DFT results

compound & symmetry & case & theory & remark & formation energy [eV] \\
\hline
Mg2Cd3Zn3O8 & Pm, No. 6 & neutral interstitial Mg, 32-atom cell, from the pure elements & r2SCAN+rVV10 & - & -0.44 \\
Be2CdZn2Se5 & R3m, No. 160 & neutral vacancy on the Se sublattice (next to 4 Zn), 40-atom cell, from the pure elements & DFT-PBEsol & - & 3.50 \\
PdAu3In3Sn3 & P3m1 & neutral In vacancy (next to 1 Au, 3 Pd and 6 Sn), 30-atom cell, from the pure elements & PET-MAD-S 1.6 (machine-learned potential) & - & 1.41 \\
Al3As2Sb & Pm, No. 6 & neutral vacancy on the As sublattice (site 4 of 4), 48-atom cell, from the pure elements & DFT-PBEsol & doubtful & 3.78 \\
La2Fe2GeSi & P4mm, No. 99 & neutral antisite Fe on the Ge sublattice, 24-atom cell, from the pure elements & SOGGA & doubtful: it includes the strain energy of another functional's geometry & 4.90 \\
V2CS & R-3m & neutral V vacancy, 28-atom cell, from the pure elements & DFT-PBEsol & - & 2.61 \\
CaSb3 & C2/m, No. 12 & neutral interstitial Sb, 32-atom cell, Sb-rich & DFT-r2SCAN & - & 1.61 \\
VRh6Al & P4/mmm, No. 123 & neutral antisite Al on the vanadium sublattice, 32-atom cell, from the pure elements & DFT-HSE06 & doubtful: it includes the strain energy of another functional's geometry & -0.31 \\
ZrCu4Zn & F-43m, No. 216 & neutral antisite Cu on the Zr sublattice, 24-atom cell, from the pure elements & r2SCAN+rVV10 & - & 1.90 \\
RuCuCo2Al4 & I4/mmm & neutral Cu-on-Ru antisite, 32-atom cell, from the pure elements & PET-OMAD-S (machine-learned potential) & - & 0.92 \\
AuSn3 & C2, No. 5 & neutral vacancy on the Au sublattice (site 3 of 3), 32-atom cell, Sn-rich & DFT-PBEsol & - & 0.32 \\
In3Sn5 & Pmmm, No. 47 & neutral vacancy on the Sn sublattice (site 2 of 4), 32-atom cell, In-rich & BEEF-vdW & doubtful: it includes the strain energy of another functional's geometry & 0.23 \\
Ti5Rh3 & Im-3m, No. 229 & neutral antisite Rh on the Ti sublattice (next to 8 Ti), 32-atom cell, Rh-rich & DFT-HSE06 & doubtful: it includes the strain energy of another functional's geometry & -3.15 \\
Ba2GaAsP & Pmmn, No. 59 & neutral interstitial As, 30-atom cell, from the pure elements & DFT-PBEsol & - & 0.08 \\
ZnCrPO5 & P-1, No. 2 & neutral interstitial Li, 32-atom cell, from the pure elements & DFT-r2SCAN & doubtful & -1.05 \\
Ga3Al5P2As6 & R3m, No. 160 & neutral vacancy on the As sublattice (site 3 of 6), 48-atom cell, from the pure elements & r2SCAN+D3(BJ)-ATM & - & 3.92 \\
Ag4Al3 & R3 & neutral Al-on-Ag antisite (site 1 of 2), 28-atom cell, Ag-rich & r2SCAN+rVV10 & doubtful: it includes the strain energy of another functional's geometry & 0.28 \\
Sc3Ru2IrAl3 & P-62m, No. 189 & neutral vacancy on the Sc sublattice, 27-atom cell, from the pure elements & DFT-PBEsol & - & 3.65 \\
ordered PbSe0.5Te0.5 & I4_1/amd, No. 141 & neutral vacancy on the Se sublattice, 32-atom cell, from the pure elements & PET-OMat-S (machine-learned potential) & - & 2.23 \\
Y3NiSn5 & P31m, No. 157 & neutral vacancy on the Sn sublattice (9-fold site), 27-atom cell, from the pure elements & GAM & doubtful: it includes the strain energy of another functional's geometry & 1.11 \\
Te3Se4 & C2/m & neutral Se-on-Te antisite (site 1 of 2), 35-atom cell, Te-rich & rVV10 & - & 0.04 \\
Mg4Pd3In & P4/mmm & neutral Mg-on-In antisite, 32-atom cell, from the pure elements & SCAN & doubtful: it includes the strain energy of another functional's geometry & 0.19 \\
TiHf2NbC4 & R3m & neutral Hf-on-Nb antisite, 32-atom cell, from the pure elements & DFT-r2SCAN & - & -0.78 \\
Au6In2Sn & C2/m, No. 12 & neutral vacancy on the Au sublattice (next to 5 Au, 4 In and 1 Sn), 27-atom cell, from the pure elements & BEEF-vdW & doubtful: it includes the strain energy of another functional's geometry & -0.11 \\